compound, symmetry, system, functional, remark, substitutional energy [eV]
Co6PtNi2Al3, P-1, "palladium incorporated on the nickel sublattice (Pd_Ni), 1 out of 4", HSE06, doubtful: it includes the strain energy of another functional's geometry, -0.76